DFT results

O on N's site next to Zr on Al's site in wurtzite AlN [P63mc] (charge 0, spin 1, about Cs symmetry, nucleus: Zr with 4 N at 2.10 to 2.69 Å and 1 O at 2.21 Å, part of the defect and with the most spin) was studied in DD-PBE0 on HSE06 geometries (remark: hardly checked against measurements for such a metal; the ground state is unsure; much of the isotropic part may be the PAW potential's error; the isotropic part is numerically unsure by about 3 MHz; the orbital term is left out, and may be large; the isotropic part lacks core polarization), where its isotropic ⁹¹Zr hyperfine coupling a equals 58.1 MHz. Zr on Si's site next to interstitial Li in α-quartz SiO2 [P3221] (charge 0, spin 1/2, about C2 symmetry, nucleus: Zr with 4 O at 1.95 to 2.08 Å, part of the defect and with the most spin) was studied in r²SCAN on HSE06 geometries (remark: hardly checked against measurements for such a metal; much of the isotropic part may be the PAW potential's error; the isotropic part is numerically unsure by about 3 MHz; the orbital term is left out, and may be large; the isotropic part lacks core polarization; in a test radical the isotropic part was over 25% off the all-electron value), where its isotropic ⁹¹Zr hyperfine coupling a equals -280 MHz. Within PBEsol on HSE06 geometries, Ge incorporated on the Zr sublattice adjacent to Mg incorporated on the Zr sublattice in monoclinic O2Zr [P21/c, monoclinic] (charge -1, spin 1/2, about C1 symmetry, nucleus: Zr with 7 O at 2.09 to 2.21 Å, 3.12 Å from the atom with the most spin) (remark: this charge is never the stable one; the isotropic part is numerically unsure by about 3 MHz; the isotropic part lacks core polarization) is found to have an isotropic ⁹¹Zr hyperfine coupling a of 5.60 MHz. F incorporated on the O sublattice adjacent to Zr incorporated on the Hf sublattice in ferroelectric orthorhombic HfO2 (charge 0, spin 1/2, on the O site with 3 Hf at a mean 2.10 Å, about C1 symmetry, nucleus: Zr with 6 O at 2.10 to 2.38 Å and 1 F at 2.21 Å, part of the defect and with the most spin) was studied in PBEsol on HSE06 geometries (remark: hardly checked against measurements for such a metal; much of the isotropic part may be the PAW potential's error; the isotropic part is numerically unsure by about 3 MHz; the electron may be partly the host's own; the orbital term is left out, and may be large; the isotropic part lacks core polarization), where its isotropic ⁹¹Zr hyperfine coupling a equals 57.0 MHz. F incorporated on the O sublattice adjacent to F incorporated on the O sublattice in ordered Hf0.5Zr0.5O2 [Pc, monoclinic] (polar orthorhombic phase, Hf and Zr in alternate (001) planes, charge -1, spin 1/2, on the O site with 1 Hf and 2 Zr at a mean 2.11 Å and the O site with 1 Hf and 2 Zr at a mean 2.11 Å, about C1 symmetry, nucleus: Zr with 5 O at 2.17 to 2.80 Å and 2 F at 2.20 to 2.32 Å, with the most spin) was studied in PBEsol on HSE06 geometries (remark: hardly checked against measurements for such a metal; this charge is never the stable one; much of the isotropic part may be the PAW potential's error; the isotropic part is numerically unsure by about 3 MHz; the orbital term is left out, and may be large; the isotropic part lacks core polarization), where its isotropic ⁹¹Zr hyperfine coupling a equals -9.89 MHz. Within DD-PBE0 on HSE06 geometries, La incorporated on the Zr sublattice adjacent to an O vacancy defect in zircon-type O4SiZr (charge 0, spin 1/2, about Cs symmetry, nucleus: Zr with 8 O at 2.10 to 2.28 Å, 3.64 Å from the atom with the most spin) (remark: this charge is never the stable one; the isotropic part is numerically unsure by about 3 MHz; the isotropic part lacks core polarization) is found to have an isotropic ⁹¹Zr hyperfine coupling a of -15.8 MHz.